DFT results

Crystal & System & Functional & Net moment [μB per atom] \\
\hline
CuAl2-type iron digermanide & -0.8% uniaxial strain along [001] & r2SCAN & 0.6 \\